Simulation summary

r²SCAN+rVV10 run on clean Cu2O(111) surface, Si atom (in H2ISi; bonded to 2 H and I, and to O of the surface) of reacted SiH2I2 (split into H2ISi (on Cu and O) and I (on Cu)), adsorbate coverage of 0.81 per nm² (remark: another termination may be more stable; the surface is metastable, as it has a lower form; includes a rearrangement of the slab; other products may be lower) finished: silicon–hydrogen bond length = 1.47 Å, silicon–iodine bond length = 2.58 Å, length of the Si-O bond to the substrate = 1.64 Å, vertical position with respect to the top non-H surface atom prior to adsorption = 1.6 Å